PuCl3 (P6_3/m, no. 176) was studied in LDA+U (remark: doubtful), where its electronic DOS in a window of about ±0.2 eV centered on the Fermi energy equals 1.096 states/eV per atom and its near-EF spin polarization equals 100 %.
Ni3Pd2Mn2 (C2/m, no. 12) was studied in PET-OMat-S (machine-learned potential) (remark: without LO-TO splitting), where its maximum zone-center phonon frequency (no LO-TO splitting) equals 265 cm^-1.
RhBaTeO6 (P312, no. 149) was studied in WC (remark: doubtful: it includes the strain energy of another functional's geometry), where its E_f equals -1.51 eV/atom.
Within WC, InAg4Sc5 (P4/mmm, no. 123) (ε_biax = +2.25% in the (001) plane, all other strains zero) is found to have a theoretical Eg of 0.00 eV.
InAg3AuNi (P-6m2, no. 187) was studied in WC (remark: doubtful: it includes the strain energy of another functional's geometry), where its E_f equals 0.06 eV/atom.
MnNi2 (C2/m) was studied in r2SCAN, where its volume equals 11.4 Å3/atom.
Within r2SCAN, Bi2TaYO8 (Imm2, no. 44) is found to have a density of 7.987 g/cm³, a mean NN distance of 2.056 Å, a length of lattice vector a of 7.033 Å, a lattice parameter b of 7.045 Å and a c lattice constant of 13.69 Å.
ScAgSe2 (P4_2/m, no. 84) was studied in PBEsol, where its static dielectric constant equals 8.5.
Within PET-OMat-S (machine-learned potential), Hf3NbC2Si2 (P3m1) is found to have a volume of 15.2 Å3/atom.
GaCu2AgTe4 (I-42m, no. 121) (ε_biax = +2% in the (001) plane, all other strains zero) was studied in AM05, where its electronic DOS in a window of about ±0.2 eV centered on the Fermi energy equals 0.648 states/eV per atom.
Ga2Te5 (I4/m, no. 87) (+3.38% shear, axes [001] and [100]) was studied in PBEsol (remark: doubtful), where its electron effective mass equals 0.15 mₑ.
Within r2SCAN, Sr2GeTe4 (P2_1/m, no. 11) is found to have a theoretical Eg^dir of 0.709 eV.
YTiF6 (Fm-3m) was studied in SCAN+rVV10 (remark: doubtful: it includes the strain energy of another functional's geometry), where its E_f equals -4.00 eV/atom.
Within MACE-MPA-0 (machine-learned potential), Ru2FeAl (Fm-3m) (remark: not the ground state) is found to have a softest optical mode frequency at q = 0 (negative if unstable) of 175.9 cm^-1.
Within r2SCAN, SnFeRuZr (F-43m, no. 216) is found to have a B0 of 196 GPa.
Zn2Cu9 (C2/m, no. 12) was studied in r2SCAN, where its E_f equals -0.05 eV/atom.
Be2Cd3SSe4 (R3m, no. 160) was studied in HSE06, where its theoretical Eg equals 1.89 eV.
C23H25NO4 (P-1) was studied in HSE06+D3(BJ) (remark: doubtful: the cell isn't fully relaxed), where its softest optical mode frequency at q = 0 (negative if unstable) equals 29.17 cm^-1.
Within PBEsol, GdZn2 (Fd-3m, no. 227) (remark: not the ground state) is found to have a density of 8.601 g/cm³, a mean NN distance of 2.854 Å, a length of lattice vector a of 7.634 Å and an average Zn-site bond length (6 nearest neighbors) of 2.699 Å.
Within HSE06, ordered Si0.5Ge0.5O2 (I-4, no. 82) (+3.6% shear, axes [100] and [001]) is found to have an electron effective mass of 0.53 mₑ.
cubic PbCsCl3 (Pm-3m, no. 221) (ε_biax = -3% in the (001) plane, all other strains zero) was studied in PBEsol (remark: without LO-TO splitting), where its maximum zone-center phonon frequency (no LO-TO splitting) equals 194 cm^-1.
AgPt6Zr (P4/mmm, no. 123) (under biaxial strain of +2.4% in the (001) plane) was studied in PET-OMat-S (machine-learned potential), where its ΔE vs. the undeformed cell equals 10.83 meV/atom and its average in-plane stress (tensile positive) equals 4.044 GPa.
Cu4PdU (F-43m, no. 216) was studied in PBEsol, where its G_VRH equals 72.99 GPa, its Young's modulus (Voigt–Reuss–Hill average) equals 192.0 GPa, its C11 equals 265.2 GPa, its C12 equals 127.1 GPa and its C44 equals 75.72 GPa.
Within SevenNet-l3i5+D3(BJ) (machine-learned potential), SnCaSb2O8 (C2/m, no. 12) is found to have a B0 of 160 GPa.